Calculated properties

Crystal; Symmetry; Case; Theory; Work function Φ [eV]
Sc3ON2; Immm; (150)-oriented surface; r2SCAN; 1.9